First-principles data

Fe4Co [I4/mmm], (001) surface, 14.1 Å film; GGA-PBEsol; E_vac − EF: 4.06 eV
orthorhombic Ni2GeSi [No. 26], (010) face, 5.7 Å thick film; GGA-PBE; E_vac − EF: 4.41 eV